DFT results

Crystal  Case  Method  Remark  Hirshfeld partial charge on Ru in the reaction product [e]
gas-phase oxidative-addition pathway from Ru(CO)₄ + HBr to RuHBr(CO)₄  -  ωB97X-D3(BJ)  -  0.23
gas-phase oxidative addition Ru(chd)(CO)2 + H2S → RuH(chd)(SH)(CO)2  chd: 1,3-cyclohexadiene  ωB97X-D3(BJ)  a species has a lower, rearranged form; the path may end in a higher isomer of the product  0.30